We ran OFR2 on YCoAl5 in P4/mmm (+2% uniaxial strain along [100]) and found that its DOS near EF (about ±0.2 eV) is 0.277 states/eV per atom, its strain energy per atom is 3.715 meV/atom and its uniaxial normal stress (compression negative) is 3.821 GPa.
When WPdP2 in P63/mmc is calculated with SOGGA, the DOS near EF (about ±0.2 eV) is 0.235 states/eV per atom.
We ran WC on AlCoIrTi in F-43m and found that its DOS near EF (about ±0.2 eV) is 0.369 states/eV per atom, its average Fermi velocity is 3.428 10⁵ m/s, its spin polarisation in the vicinity of the Fermi level is 81.28 % and its maximum local spin moment is 0.940 Bohr magnetons.
We ran WC on Ti2TaSiC4 in P3m1 and found that its DOS near EF (about ±0.2 eV) is 0.287 states/eV per atom.
We ran r2SCAN+SOC on PbHgCu2S4 in I-42m (at 3 GPa) and found that its DOS near EF (about ±0.2 eV) is 0.182 states/eV per atom.
When Mg2AgZn2Hg in C2/m (+2.25% biaxial strain in the (001) plane, other dimensions held) is calculated with BEEF-vdW, the DOS near EF (about ±0.2 eV) is 0.315 states/eV per atom and the direction-averaged in-plane stress σip (positive for tension) is 2.721 GPa.
We ran rVV10 on indium antimonide in P4/nmm and found that its DOS near EF (about ±0.2 eV) is 0.331 states/eV per atom.
When Au3SF2 in Immm is calculated with vdW-DF3-opt1, the DOS near EF (about ±0.2 eV) is 0.244 states/eV per atom.